According to GLLB-SC, a sheet of BiSb3Te6 has a calculated band gap of 1.3 eV.